Computed values

La3ScS4 (#221) by DFT-HSE06 → computed band gap 0.00 eV
ZrNb3C3 (#160), at 4.5 gigapascals by N12 → volume 12.3 Å³ per atom
NbAl3 (#194) by PET-OMat-S (machine-learned potential) → volume 16.1 Å³ per atom
MoW2AlN4 (P3m1) by DFT-PBEsol → lowest optical phonon at the zone centre (negative if imaginary) 47.68 cm⁻¹